First-principles data

A silicon dopant on a nitrogen site (Si_N) in wurtzite gallium(III) nitride (total spin moment of 1 μB in the +2 charge state and 2 μB in the +1 charge state, with a metastable structure in the +2 charge state) was studied in DD-r2SCAN (remark: one charge is never the lowest (negative U); the same atoms are lower as another defect; the carrier changes its orbital on the way; such barriers missed their lab check, and real ones can be far lower), where its Marcus activation energy for hole capture by the defect in charge state +1 equals 0.01 eV.
Within HISS, a hafnium vacancy (V_Hf) in monoclinic hafnium dioxide (P21/c) (total spin moment of 0 μB in the -2 charge state and 1 μB in the -3 charge state, with a metastable structure in the -3 charge state) (remark: one charge is never the lowest (negative U); a lower electronic state was found; the carrier changes its orbital on the way; one vibration describes it poorly; such barriers missed their lab check, and real ones can be far lower) is found to have a Marcus barrier for conduction-band electron capture by the -2 charge state of 0.01 eV.
Rhenium in an interstitial position (Re_i) in silicon-I (net magnetization 0 μB (q = +1), 1 μB (q = 0)) was studied in DD-r2SCAN (remark: such barriers missed their lab check, and real ones can be far lower), where its Marcus barrier for conduction-band electron capture by the +1 charge state equals 1.95 eV.
Within DD-r2SCAN, Mg on Si's site in 4H-SiC (P63mc) (on the quasi-cubic site of Si, net spin 2 μB at charge 0 and 1 μB at charge -1) (remark: the carrier changes its orbital on the way; such barriers missed their lab check, and real ones can be far lower) is found to have a Marcus activation energy for hole capture by the defect in charge state -1 of 0.19 eV.
A mercury dopant on a silicon site (Hg_Si) in beta-silicon nitride (net magnetization 1 μB (q = -1), 0 μB (q = -2)) was studied in DD-r2SCAN (remark: such barriers missed their lab check, and real ones can be far lower), where its Marcus activation energy for hole capture by the defect in charge state -2 equals 0.83 eV.
The magnesium-tin pair (Mg_Si–Sn_Si) in α-quartz silicon dioxide (P3221) (total spin moment of 1 μB in the -1 charge state and 0 μB in the -2 charge state, with a metastable structure in the -2 charge state) was studied in DFT (r2SCAN) (remark: other motions may carry the capture; such barriers missed their lab check, and real ones can be far lower), where its Marcus activation energy for hole capture by the defect in charge state -2 equals 0.43 eV.
Within hybrid DFT (HSE06), a silicon dopant on a nitrogen site (Si_N) in wurtzite aluminum nitride (total spin moment of 0 μB in the +5 charge state and 1 μB in the +4 charge state, with a metastable structure in the +4 charge state) (remark: the same atoms are lower as another defect; it has rearranged away from the named sites; one charge is never the lowest (negative U); an unsure charge correction; other motions may carry the capture; the carrier changes its orbital on the way; one vibration describes it poorly; such barriers missed their lab check, and real ones can be far lower) is found to have a Marcus barrier for conduction-band electron capture by the +5 charge state of 0.44 eV.